| crystal | symmetry | theory | result | experimental value |
|---|---|---|---|---|
| pharmacolite (CaHAsO₄·2H₂O) | - | r2SCAN+rVV10 shifted to the HSE06 gap | n at 589 nm along the indicatrix axis 43° from the crystallographic c axis 1.61; refractive index at 589 nm in a direction 11° from the a axis 1.63; n_b(589 nm) 1.64 | refractive index = 1.589 (pharmacolite, at 589 nm, single listed value) |
| cesium gold hydride (Cs₂AuH₅) | I4mm | r²SCAN | average volume per atom 23.2 Å^3/atom | - |
| ScAgAuIn | F-43m | r²SCAN | wavelength at the reflectance minimum 410 nm; reflectance at the dip minimum 42 % | - |
| Mn-Co-Ru compound Mn₆Co₅Ru | Immm | r²SCAN | elastic constant C44 133 GPa; elastic constant C55 71.3 GPa; elastic constant C66 134 GPa | - |
| cesium manganese gallium sulfide (Cs₂MnGaS₄) | Fddd | r2SCAN+rVV10 | E_f -1.19 eV per atom | - |
| K3MnRh3S8 | R-3m | r²SCAN | in-plane (ab) hole effective mass 3.7 mₑ; hole effective mass along c 3.2 mₑ | - |
| C17H14N2O | P-1 | r2SCAN+rVV10 | principal component of the electric field gradient at the oxygen site -13.3 ×10²¹ V/m²; EFG asymmetry (O) 0.48; unsigned quadrupole coupling constant (QCC) of O 8.24 MHz; highest pure quadrupole resonance frequency of oxygen 2.37 MHz | - |
| potassium sodium sulfide (KNaS₂) | P6̄2m | r2SCAN+rVV10 | electron effective mass in the ab plane 5.6 mₑ; effective electron mass in the c direction 0.20 mₑ | - |